According to r²SCAN, Pd8N (space group #225) has an E_f of 0.14 eV/atom.